DFT results

Q: What does r²SCAN give for the magnesium-fluorine pair (Mg_Si–Fᵢ) in 4H-SiC (4H polytype, charge -1, C1 but nearly Cs symmetry, atom: the defect's Mg, with 1 F, 4 C and 3 Si as neighbours) (remark: the structure changed as it relaxed; further local modes may be missing)?
A: The maximum eigenvalue of the atom's 3×3 on-site Hessian block (all other atoms frozen) is 24.1 eV/Å², the on-site IFC (intermediate axis, other atoms fixed) is 18.3 eV/Å² and the lowest eigenvalue of the single-atom Hessian (all other atoms frozen) is 15.4 eV/Å².

Q: What does r²SCAN give for the hafnium-nitrogen pair (Hf_Al–Nᵢ) in wurtzite AlN (P6₃mc, hexagonal) (charge +1, C1 but nearly Cs symmetry, atom: the defect's N, with 1 N, 2 Al and 1 Hf as neighbours) (remark: the structure changed as it relaxed)?
A: The maximum eigenvalue of the atom's 3×3 on-site Hessian block (all other atoms frozen) is 49.8 eV/Å², the on-site IFC (intermediate axis, other atoms fixed) is 16.9 eV/Å² and the lowest eigenvalue of the single-atom Hessian (all other atoms frozen) is 9.86 eV/Å².

Task: estimate the r²SCAN result for the boron-manganese pair (BGa–MnGa) in alpha-GaN (charge +2, Cs symmetry, atom: the defect's B, with 3 N as neighbours).
Answer: maximum eigenvalue of the atom's 3×3 on-site Hessian block (all other atoms frozen) 26.3 eV/Å², on-site IFC (intermediate axis, other atoms fixed) 25.7 eV/Å² and lowest eigenvalue of the single-atom Hessian (all other atoms frozen) 15.2 eV/Å²